DFT results

1. ZnRh₅W₄(110) slab (space group P4/mmm), 5.8 Å thick film: HISS work function 4.68 eV
2. CoSrSi(100) slab (space group P4/nmm), 3.9 Å thick film: PBEsol work function 3.62 eV
3. NiPdSb(110) slab (space group F4̄3m), 4.1 Å thick film: PBEsol work function 4.73 eV
4. Ga₄Sc₃Ge₂(101̄0) slab (space group P6̄2m), 11.9 Å thick film: PBEsol work function 3.58 eV
5. CdBa₂(110) slab (space group I4/mmm), 14.8 Å thick film: PBEsol work function 2.58 eV
6. TaW2 (space group C2/m), (001) surface, 18.2 Å film: N12 work function 3.48 eV
7. Ru4RhNi (space group P3m1), (11-20) surface, 8.0 Å film: r2SCAN work function 4.44 eV
8. AuPtCa₄(101) slab (space group P4/mmm), 12.1 Å thick film: vdW-DF-C09 work function 1.80 eV
9. Al₂Ga₂Mn₃, (100)-oriented film, ≈8-Å-thick layer with the outermost Al substituted by In, indices in the ordered crystal's lattice basis: HISS (remark: doubtful) work function 4.58 eV
10. Cu₃Au₅(110) slab (space group P4/mmm), 8.0 Å thick film: r2SCAN work function 4.95 eV
11. AuCu2Sn3 (space group P-3m1), (10-10) surface, 3.6 Å film: HSE06 work function 4.44 eV
12. Sr4IrPd (space group C2/c), (001) surface, 12.8 Å film: r2SCAN work function 2.50 eV